Crystal; Space group; Theory; D(E) averaged from about 0.2 eV below to about 0.2 eV above E_F [states/eV per atom]; Near-E_F spin polarization [%]; Maximum spin magnetic moment on a single atom [μB]
Fe2Al; I4/mcm; LDA; 0.885; -40.68; 2.105